DFT results

Within PET-OMat-S (machine-learned potential), a free-standing 2D crystal of tin oxide SnO (+2% uniaxial strain in its plane, at right angles to a shortest lattice vector) is found to have a uniaxial stress (tension positive) of -0.458 N/m.